First-principles data

r2SCAN run on MnFeCo2 [Fm-3m] finished: ρ_calc = 8.27 g/cm3, formation energy ΔEcp relative to the most competing phases = 19 meV per atom, cohesive energy Ec = 4.52 eV/atom, N(EF) = 0.38 per eV per atom
r2SCAN+rVV10 run on Y2TeSe [R3m] finished: ρ_calc = 6.08 g/cm3, formation energy ΔEcp relative to the most competing phases = 15 meV per atom, cohesive energy Ec = 5.31 eV/atom, N(EF) = 0.10 per eV per atom